Simulation summary

low-density amorphous InGaZnO4 (5.24 g/cm³) with one O atom replaced by N, on a threefold-coordinated O site with Ga (1.82, 1.89 Å) and Zn (2.03 Å) neighbors in the pristine host; r²SCAN (remark: a learned potential made the glass; not checked against measurements, and a related check on crystals missed; the RPA puts such levels lower in energy; one site in one model); transition level ε(+/−) measured down from the CBM 0.93 eV